{"formula": "Ag2S4SnZn", "sg": "No. 121", "case": "Cr_Ag, 25% Cr doping", "xc": "AM05", "remark": "doubtful: the moment doesn't fit the electron count, so bands are partly filled on this k-mesh", "total spin moment ms of the cell [μ_B]": 4.87, "maximum atom-resolved spin moment [μ_B]": 3.764}
{"formula": "F6Li2Pb", "sg": "No. 146", "xc": "HISS", "remark": "doubtful", "theoretical largest energy gap near the Fermi level [eV]": 6.462}
{"formula": "Hg3S4Se2Zn3", "sg": "No. 25", "case": "Te_S (site 1 of 4), 1 of 8 replaced", "xc": "GW (G0W0@r2SCAN)", "theoretical largest energy gap near the Fermi level [eV]": 0.854, "theoretical HOMO-LUMO energy gap ΔEHL [eV]": 0.854}
{"formula": "As2CsCu2Rb3", "sg": "No. 6", "case": "v_Rb^× (next to 4 As, 2 Cs, 4 Cu and 5 Rb), 32-atom supercell, elemental reference states", "xc": "DFT-r2SCAN", "formation energy E_f [eV]": 1.05}
{"formula": "Cu2SiTe3(100) slab", "sg": "No. 44", "case": "thickness t = 6.3 Å", "xc": "DFT-r2SCAN", "E_vac − EF [eV]": 5.23}
{"formula": "Al4CoCuRu2", "case": "film with its surfaces parallel to the (110) planes, ~8 Å thick, outermost Al replaced by Ni", "xc": "DFT-PBEsol", "E_vac − EF [eV]": 5.05}
{"formula": "CN2NbTi2(001) slab", "sg": "No. 139", "case": "thickness t = 12.8 Å", "xc": "DFT-HSE06", "average DOS within approximately ±0.2 eV of the Fermi level [states/eV per atom]": 0.261}
{"formula": "keatite (SiO2)", "sg": "P43212", "case": "Yb substituting for Si (site 1 of 2), 1 in 12", "xc": "TASK", "total spin moment ms of the cell [μ_B]": 2, "maximum atom-resolved spin moment [μ_B]": 1.007}
{"formula": "CuNaPRb", "sg": "No. 11", "xc": "DFT-PBEsol", "conduction-band effective mass [m_0]": 0.25}
{"formula": "C15 NbCo2", "sg": "Fd-3m", "xc": "WC", "average DOS within approximately ±0.4 eV of the Fermi level [states/eV per atom]": 1.537}
{"formula": "BrNaO2(010) slab", "sg": "No. 14", "case": "thickness t = 11.3 Å", "xc": "HISS", "ionization potential [eV]": 6.06}
{"formula": "Pd2Si", "sg": "No. 157", "xc": "v2-sregTM", "average DOS within approximately ±0.4 eV of the Fermi level [states/eV per atom]": 0.226}
{"formula": "Br2Cl2Pt", "sg": "No. 2", "case": "Te_Br, 1 of 14 replaced", "xc": "DFT-PBEsol", "total spin moment ms of the cell [μ_B]": 1, "maximum atom-resolved spin moment [μ_B]": 0.813}
{"formula": "Co2CuGe2", "sg": "No. 13", "xc": "r2SCAN+rVV10", "average DOS within approximately ±0.4 eV of the Fermi level [states/eV per atom]": 0.457, "spin polarization near the Fermi level [%]": -4.17, "maximum atom-resolved spin moment [μ_B]": 0.764}
{"formula": "S5SeZn6", "sg": "No. 21", "case": "Zn_i^×, 24-atom supercell, elemental reference states", "xc": "N12", "remark": "doubtful: it includes the strain energy of another functional's geometry", "formation energy E_f [eV]": 3.31}
{"formula": "YZnGa5", "sg": "P4/mmm", "xc": "WC", "average DOS within approximately ±0.4 eV of the Fermi level [states/eV per atom]": 0.347}
{"formula": "In2O5Sn", "sg": "No. 63", "xc": "HSE12", "theoretical band gap [eV]": 3.45}
{"formula": "Nb6RhW(100) slab", "sg": "No. 139", "case": "thickness t = 11.4 Å", "xc": "DFT-r2SCAN", "E_vac − EF [eV]": 4.38}
{"formula": "S7TeVW3", "sg": "No. 156", "xc": "r2SCAN+D3(BJ)", "average DOS within approximately ±0.4 eV of the Fermi level [states/eV per atom]": 0.114, "spin polarization near the Fermi level [%]": -39.23, "maximum atom-resolved spin moment [μ_B]": 0.963}
{"formula": "HfP6Zr5", "sg": "No. 12", "case": "W_Zr (site 3 of 3), 1 of 15 replaced", "xc": "AM05", "remark": "doubtful: it includes the strain energy of another functional's geometry", "substitution energy [eV]": 3.60}
{"formula": "rutile CrO2", "sg": "No. 136", "xc": "DFT-r2SCAN", "average DOS within approximately ±0.2 eV of the Fermi level [states/eV per atom]": 0.169, "spin polarization near the Fermi level [%]": 100, "maximum atom-resolved spin moment [μ_B]": 2.266}
{"formula": "Ti2Ta", "case": "(10-11) film, about 9 Å thick, with Zr for the outermost Ti", "xc": "DFT-r2SCAN", "average DOS within approximately ±0.2 eV of the Fermi level [states/eV per atom]": 1.409}
{"formula": "MoNi2Si3", "sg": "No. 26", "case": "vanadium dopant on a Mo site, 1 of 4 replaced", "xc": "DFT (LDA)", "average DOS within approximately ±0.4 eV of the Fermi level [states/eV per atom]": 0.304}
{"formula": "Cu2RhTi", "sg": "No. 139", "xc": "WC", "cell volume per atom [Å³/atom]": 12.9}